Computed values

## Li4TeO5 (I4/m), (001) surface
r2SCAN results
semilocal ionisation energy: 6.29 eV
semilocal electron affinity: 2.81 eV